Calculated properties

With HSE06 hybrid DFT, we obtain for Cs2PbCl4Br2 in I4/mmm (on the lattice of Cs2GeCl4Br2) a computed band gap of 2.06 eV.